DFT results

DFT (PBEsol) predicts that monoclinic W2Mo2Ge3Si5 (space group Pm, no. 6) (+1% uniaxial strain along [010]) (remark: doubtful: the average over energy may be far from the value at the Fermi level itself, and can even change the other way) has a density of states within about 0.4 eV of the Fermi level of 0.167 states/eV per atom.
DFT (PBE) predicts that W2AlN3 (space group C2/m) (on the lattice of W2VN3) has a calculated band gap of 0.00 eV.
DFT (PBE) gives monoclinic SnGeSi (space group Cm, no. 8) (-0.8% biaxial strain in the (001) plane) a volume of 26.0 Å³/atom.
DFT-LDA gives orthorhombic NbMo (space group Cmmm, no. 65) (-1% biaxial strain in the (001) plane) (remark: without LO-TO splitting) a highest zone-center phonon frequency of 259 cm-1.
DFT (r2SCAN) gives monoclinic Ti2Nb3N5 (space group C2/m, no. 12) a shortest distance from Nb to its first shell of neighbours of 2.188 Å and a longest distance from Nb to its first shell of neighbours of 2.220 Å.
PBE+U gives LaAgCrO4 (space group P4/nmm) a net magnetic moment of 0.29 μB/atom.
rSCAN gives wurtzite indium antimonide (+3.6% biaxial strain in the (11-20) plane) an energy relative to the unstrained cell of 22.26 meV/atom and a mean in-plane stress, positive in tension of 2.810 GPa.
revPBE predicts that trigonal Li2ScAlO4 (space group P-3m1, no. 164) has a mean electron effective mass of 0.46 m_e.
SCAN gives orthorhombic Hg4SSeTe2 (space group Pmm2, no. 25) (remark: doubtful: it includes the strain energy of another functional's geometry) a formation energy of -0.01 eV/atom.
PW91 predicts that an atomically thin sheet of Ni2AsI has a density of states within about 0.2 eV of the Fermi level of 1.430 states/eV per atom, a spin polarisation near the Fermi level of -9.35 % and a largest spin moment on one atom of 0.322 μB.
DFT (PBE) predicts that orthorhombic MgSnTa2O8 (space group Amm2, no. 38) (+1% biaxial strain in the (010) plane, other dimensions held) has a calculated smallest direct gap of 2.457 eV.
DFT (PBEsol) predicts that delafossite PtCoO2 (at 4.5 GPa) has a volume of 9.9 Å³/atom.